{"compound": "Ti-Pt-Al compound Ti2PtAl3", "space_group": "P63/mmc", "system": "(10-10)-oriented surface, 8.9-Å-thick slab", "method": "DFT-HSE06", "remark": "doubtful", "electron work function [eV]": 4.0}
{"compound": "Rb2NiH4 (rubidium nickel hydride)", "space_group": "I4/mmm", "system": "(1 0 0)-oriented surface, 5.9-Å-thick slab", "method": "DFT-HSE06", "surface energy γ [J m⁻²]": 0.2}